Simulation summary

According to ωB97X-D3(BJ), the reactant complex of the gas-phase ligand exchange Rh(EtCp)(CO)2 + AlCl3 → RhCl(CO)2 + Al(EtCp)Cl2 (singlet) has a Al-C distance (bond that the reaction forms) of 3.12 Å and a Al-C Mayer bond order (bond that the reaction forms) of 0.05. At the ωB97X-D3(BJ) level, the reactant complex of the gas-phase ligand exchange Mo(CH2CHCH2)Cp(CO)2 + AlH(CH3)2 → MoHCp(CO)2 + Al(CH2CHCH2)(CH3)2 (singlet spin state) shows a Al-C distance (bond that the reaction forms) of 4.16 Å and a Al-C Mayer bond order (bond that the reaction forms) of 0.00. According to ωB97X-D3(BJ), an intermediate of the gas-phase ligand exchange Rh(MeCp)(chd) + Al(CH3)3 → Rh(CH3)(chd) + Al(MeCp)(CH3)2 (singlet, with both the old and the new bonds; chd: 1,3-cyclohexadiene) has a Al-C distance (bond that the reaction forms) of 2.16 Å and a Al-C Mayer bond order (bond that the reaction forms) of 0.76. At the ωB97X-D3(BJ) level, the transition state of the gas-phase protolysis Al(CH3CH(CH3)O)(CH3)2 + CH3C(O)OH → Al(CH3CH(CH3)O)(CH3C(O)O)(CH3) + CH4 (singlet pathway) shows a Al-C distance (breaking bond) of 2.09 Å, a Al-C Mayer bond order (breaking bond) of 0.70, a H-O distance (breaking bond) of 1.18 Å, a H-O Mayer bond order (breaking bond) of 0.52, a Al-O distance (forming bond) of 1.88 Å and a Al-O Mayer bond order (forming bond) of 0.67. At the ωB97X-D3(BJ) level, the reactant complex of the gas-phase ligand exchange Ni(EtCp)2 + AlCl3 → Ni(EtCp)Cl + Al(EtCp)Cl2 (triplet) shows a Al-C distance (bond that the reaction forms) of 2.17 Å and a Al-C Mayer bond order (bond that the reaction forms) of 0.58. At the ωB97X-D3(BJ) level, the reactant complex of the gas-phase ligand exchange Sc(Me-amd)Cp2 + AlCl3 → Sc(Me-amd)CpCl + AlCpCl2 (singlet; Me-amd: N,N'-dimethylacetamidinate) shows a Al-C distance (bond that the reaction forms) of 4.01 Å and a Al-C Mayer bond order (bond that the reaction forms) of 0.00. According to ωB97X-D3(BJ), the gas-phase ligand-exchange reaction AlH(CH3)2 + GeH4 → AlH2(CH3) + GeH3CH3 has a Al-C distance (reacting bond in the first reactant) of 1.95 Å, a Al-C Mayer bond order (reacting bond in the first reactant) of 1.06, a Hirshfeld charge on the Al in the first reactant of 0.55 e, a Ge-H distance (reacting bond in the second reactant) of 1.53 Å, a Ge-H Mayer bond order (reacting bond in the second reactant) of 0.96 and a Hirshfeld charge on the Ge in the second reactant of 0.24 e. According to ωB97X-D3(BJ), the transition state of the gas-phase ligand exchange TiCpCl3 + AlCl3 → TiCl4 + AlCpCl2 (singlet pathway) has a Al-C distance (forming bond) of 2.15 Å and a Al-C Mayer bond order (forming bond) of 0.58. At the ωB97X-D3(BJ) level, the transition state for the gas-phase protolysis reaction AlH(CH3)Cl + H2 → AlH2Cl + CH4 (singlet pathway) shows a Al-C distance (breaking bond) of 2.10 Å, a Al-C Mayer bond order (breaking bond) of 0.69, a H-H distance (breaking bond) of 1.07 Å, a H-H Mayer bond order (breaking bond) of 0.38, a Al-H distance (forming bond) of 1.74 Å and a Al-H Mayer bond order (forming bond) of 0.49.